Computed values

When La4YN5 in No. 79 is calculated with r2SCAN, the energy separation between the two highest valence bands is 0.00 eV. We ran r2SCAN+rVV10 on C20H34N4O4S2 in P-1 and found that its energy separation between the two highest valence bands is 0.00 eV. We ran r2SCAN on BaMg2(AsO4)2 in No. 148 and found that its energy separation between the two highest valence bands is 0.00 eV. When Rb3NaAg2Bi2 in No. 6 is calculated with r2SCAN+rVV10, the energy separation between the two highest valence bands is 0.04 eV.